Simulation summary

Task: estimate the r2SCAN result for the (1 1 0) face of GeO13Pb2Ta4 (space group P2_1, no. 4).
Answer: specific surface energy 1.07 J m-2

Q: What does r2SCAN give for BaAg4Cd (space group P-6m2)?
A: The V/N is 23.4 Å³/atom.

Task: estimate the r2SCAN result for KScSi (space group P4/nmm).
Answer: bulk modulus B0 29 GPa

Q: What does r2SCAN, from the optical spectrum give for the Na-Bi compound NaBi3 (space group P4/mmm, no. 123)?
A: The free-carrier plasma energy is 8.64 eV.

Task: estimate the derived from AMSET without the carriers' screening of phonons (r2SCAN's bands fitted to HSE06's, with spin-orbit coupling), and from the phonons' Boltzmann equation (r2SCAN+rVV10) result for the barium bismuth oxide Ba4Bi2O (space group I4mm, no. 107).
Answer: maximum n-type thermoelectric figure of merit at 600 K (κL scaled from 300 K) 0.21

Task: estimate the HSE06 result for CdNdOP (space group P4/nmm, no. 129) (remark: 4f levels left out).
Answer: calculated min. direct gap 2.02 eV

Task: estimate the HSE06, on the structure from r2SCAN+rVV10 result for the indium molybdenum technetium selenide InMo3Tc3Se8 (space group R3, no. 146).
Answer: ε∞ (HSE06) 15.08

Q: What does r2SCAN give for the Ta-Zn-Al compound Ta3Zn2Al10 (space group C2/m, no. 12)?
A: The formation energy per atom is -0.14 eV/atom.

Task: estimate the Boltzmann equation in r2SCAN result for GeO4Pt (space group P2/m, no. 10) (temperature: 300).
Answer: isotropic average of the lattice thermal conductivity tensor at 300 K (Boltzmann transport, r2SCAN meta-GGA) 31.85 W/m·K, lattice contribution to the thermal conductivity along the least conducting axis at 300 K, calculated by solving the BTE with the r²SCAN functional 23.31 W/m·K, max-to-min anisotropy ratio of the phonon thermal conductivity at 300 K from r²SCAN BTE calculations 1.96, average relative linewidth ⟨Γ/ω⟩ at 300 K from the r2SCAN phonon Boltzmann equation 1.09 % and fraction of the phonon thermal conductivity carried by interband tunneling at 300 K (r2SCAN BTE) 0.71 %

Task: estimate the r2SCAN result for GeMoSi (space group P3_212, no. 153) (temperature: 300).
Answer: κL along c at 300 K (r2SCAN-BTE) 12.02 W/m·K and increase in κL from natural abundance to isotopically pure at 300 K in r2SCAN 6.2 %

Task: estimate the a thermal average over PBEsol's bands (fitted to HSE06's, with spin-orbit coupling) result for ZrBr2 (zirconium(II) bromide) (space group P6_3/mmc, no. 194) (carriers: holes).
Answer: conductivity effective mass of holes from the HSE06 band structure 0.583 m_e

Q: What does Boltzmann equation in r2SCAN+rVV10 give for Al4Be6C11N4Si8 (space group P3m1, no. 156)?
A: The fraction of the phonon thermal conductivity carried by interband tunneling at 300 K (r2SCAN BTE) is 0.62 %, the average relative linewidth ⟨Γ/ω⟩ at 300 K from the r2SCAN phonon Boltzmann equation is 0.32 % and the average κ_lat (r2SCAN+vdW, 300 K) is 111.4 W/m·K.

Q: What does AMSET without the carriers' screening of phonons (r2SCAN's bands fitted to HSE06's, with spin-orbit coupling) give for MoO3 (molybdic anhydride) (space group I23, no. 197) (temperature: 900, bands: hse06, carriers: electrons, doping: 19)?
A: The Seebeck coefficient calculated with AMSET at 900 K and an electron concentration of 10¹⁹ cm⁻³ is -388 μV/K, the (S²σ)_max (n-type, T = 900 K, AMSET) is 11.8 μW/(cm K²), the n-type PF_max at 900 K (AMSET, best axis) is 11.8 μW/(cm K²), the n-type power factor anisotropy at 900 K (AMSET, best-axis peak over worst-axis value at the same doping) is 1.0 and the maximum figure of merit zT under electron doping at 900 K using an assumed lattice thermal conductivity is 0.48.

Q: What does r2SCAN+rVV10 give for the Pb-Bi compound Pb5Bi3 (space group Cmmm, no. 65)?
A: The transport spin polarisation Pt (negative for minority spin) is 0.00 %, the rms Fermi velocity is 10.36 10⁵ m/s, the min. plasma freq. over all directions is 6.57 eV, the resistivity–MFP product is 11.5 10⁻¹⁶ Ω m², the resistivity–mean free path product along the most favorable axis is 10.8 10⁻¹⁶ Ω m² and the ρ × λ (worst-case axis) is 12.1 10⁻¹⁶ Ω m².

Task: estimate the r2SCAN result for the (0001) face of iridium aluminum silicide IrAlSi6 (space group R-3m, no. 166).
Answer: E_vac − EF 5.30 eV

Q: What does G₀W₀@r2SCAN (with r2SCAN's spin-orbit coupling added) give for LiBiO3 (lithium bismuthate) (space group R-3, no. 148)?
A: The calculated direct bandgap Eg,dir (G0W0 with SOC) is 3.16 eV and the calculated direct QP gap minus fundamental QP gap (G_0W_0, SOC included) is 0.20 eV.

Q: What does r2SCAN+rVV10 give for Cs2Rb2S3Te3 (space group P1, no. 1)?
A: The crystal density is 4.21 g/cm^3, the decomposition energy (negative if stable) is 21 meV/atom and the cohesive energy Ec is 2.96 eV/atom.

Q: What does r2SCAN+rVV10 give for LaSeTeTl (space group F-43m, no. 216) (remark: with spin-orbit coupling)?
A: The decomposition energy (negative if stable) is 42 meV/atom.

Q: What does r2SCAN give for the yttrium indium oxide YInO2 (space group R3m, no. 160)?
A: The V/N is 18.1 Å³/atom.

Q: What does DD-r2SCANH give for MgAl2S4 (space group I-4)?
A: The Eg^dir − Eg (DD-r2SCANH) is 0.09 eV.

Q: What does r2SCAN give for the tantalum molybdenum nitride TaMo4N3 (space group P-6m2, no. 187)?
A: The crystal density is 10.75 g/cm^3, the decomposition energy (negative if stable) is 33 meV/atom, the cohesive energy Ec is 6.19 eV/atom and the Fermi-level density of states is 0.59 per eV per atom.

Task: estimate the phonons alone in r2SCAN, at 300 K result for the niobium germanide Nb2Ge (space group Fddd, no. 70).
Answer: electronic mean free path ℓ at T = 300 K calculated with r²SCAN 2.2 nm

In experiments on La2S3 (phase not stated), the thermal conductivity is 2.3 W/(m K) (293 K).
Task: estimate the Boltzmann equation in PET-MAD, on a structure that the potential relaxed and DFT didn't result for La2S3 (dilanthanum trisulfide) (space group Immm, no. 71) (temperature: 300).
Answer: average κL at 300 K (MLIP, BTE) 5.46 W/m·K, phonon thermal conductivity in the direction of highest conductivity at 300 K from Boltzmann transport calculations with an ML potential 7.13 W/m·K, LTC in the most thermally resistive direction at 300 K from the phonon Boltzmann equation with MLIP force constants 3.34 W/m·K, max-to-min anisotropy ratio of the phonon thermal conductivity at 300 K from BTE calculations with a machine-learned force field 2.14, average isotopically pure lattice thermal conductivity at 300 K (BTE, machine-learning potential) 5.47 W/m·K and MLIP-predicted mean relative line width of the phonon modes at 300 K from the Peierls-Boltzmann equation 1.84 %

Q: What does r2SCAN+rVV10 give for Cu6As4S9 (space group P21)?
A: The magnetization M is 0.00 Bohr magnetons per atom.